First-principles data

Formula, Space group, Functional, Result
Zr2NiGe2, "C2/m, monoclinic", r2SCAN meta-GGA, density ρ 7.62 g/cm^3; decomposition energy (negative if stable) 18 meV/atom; atomization energy per atom 5.60 eV atom⁻¹; total DOS at the Fermi energy 0.58 per eV per atom
NdSCl, "P21/c, monoclinic", r2SCAN+rVV10, density ρ 4.36 g/cm^3; decomposition energy (negative if stable) 10 meV/atom
MgGaF5, "C2/c, monoclinic", r2SCAN meta-GGA, density ρ 3.81 g/cm^3; decomposition energy (negative if stable) 40 meV/atom; atomization energy per atom 4.54 eV atom⁻¹
Ca2ScTaO6, P21/c, r2SCAN meta-GGA, density ρ 5.48 g/cm^3; decomposition energy (negative if stable) -31 meV/atom; atomization energy per atom 6.82 eV atom⁻¹
Zr4GeTe5, C2/m, r2SCAN+rVV10, density ρ 6.52 g/cm^3; decomposition energy (negative if stable) 30 meV/atom; atomization energy per atom 5.07 eV atom⁻¹; total DOS at the Fermi energy 0.40 per eV per atom
Tl3FeCl5, "I4/mcm, tetragonal", r2SCAN meta-GGA, density ρ 5.48 g/cm^3; decomposition energy (negative if stable) 6 meV/atom; atomization energy per atom 3.10 eV atom⁻¹
Zr5CuIn3, "P63/mcm, hexagonal", DFT (PBEsol), density ρ 7.68 g/cm^3; decomposition energy (negative if stable) 48 meV/atom; total DOS at the Fermi energy 1.07 per eV per atom
Co3Sn4, "C2/m, monoclinic", r2SCAN meta-GGA, density ρ 8.62 g/cm^3; decomposition energy (negative if stable) 70 meV/atom; atomization energy per atom 3.82 eV atom⁻¹; total DOS at the Fermi energy 0.49 per eV per atom